Calculated properties

1. OCH<sub>3</sub>-functionalized α-cristobalite SiO<sub>2</sub>(101) (4.9 groups nm⁻²), reaction OMe* + MoOCl4 → Cl* + MoOCl3(OMe), slab cell with a surface area of 1.63 nm²: optB88-vdW//r2SCAN+rVV10 (remark: r2SCAN+rVV10 missed its lab check on barriers) reaction barrier from the adsorbed state 1.33 eV, E<sub>TS</sub> relative to the separated reactants 0.56 eV
2. amorphous HfO2 with 6.7 OH per nm², reaction [C4H9S]* + Y(MeCp)3 → MeCp* + [C4H9S]Y(MeCp)2 (Y(MeCp)3 = tris(methylcyclopentadienyl)yttrium) at a full inhibitor layer of butanethiol (bound by BuSH + OH* → C4H9S* + H2O; 3.3 per nm²), 1.19 nm² cell: optB88-vdW//r2SCAN+rVV10 (remark: not checked against measurements; crowded by its periodic images; from a constrained structure, not a true saddle; one patch of a glass that a learned potential made) reaction barrier from the adsorbed state 1.43 eV
3. clean TiN(100), reaction [C2H5O]* + Mo(cht)(CO)3 → [C2H5O]Mo(cht)(CO)2* + CO (Mo(cht)(CO)3 = tricarbonyl(cycloheptatriene)molybdenum) at a full inhibitor layer of ethanol (bound by EtOH → C2H5O* + ½ H2; 6.7 per nm²), slab cell with a surface area of 1.78 nm²: optB88-vdW//r2SCAN+rVV10 (remark: not checked against measurements; from a constrained structure, not a true saddle; its electronic state is in doubt) reaction barrier from the adsorbed state 4.90 eV
4. (0001) face of beta-Si<sub>3</sub>N<sub>4</sub> with a mixed termination of 6.0 Cl and 6.0 NH per square nanometre, reaction Cl* + MoF6 → F* + MoF5Cl, slab cell with a surface area of 1.50 nm²: HSE06-D3(BJ)//r2SCAN+rVV10 (remark: r2SCAN+rVV10 missed its lab check on barriers) reaction barrier from the adsorbed state 1.88 eV, E<sub>TS</sub> relative to the separated reactants 1.60 eV